| Crystal | Symmetry | Method | Result |
|---|---|---|---|
| LaSH | P-6m2, #187 | MACE-MPA-0 (machine-learned potential) | cell volume per atom 18 Å³ per atom |
| Ga4CdSb4Se | R3m, #160 | PET-MAD-S 1.6 (machine-learned potential) | VRH shear modulus G 25.90 GPa; VRH-averaged elastic modulus E 65.83 GPa; elastic modulus C11 86.76 GPa; elastic modulus C12 29.93 GPa; elastic modulus C13 25.56 GPa; elastic modulus C33 95.48 GPa |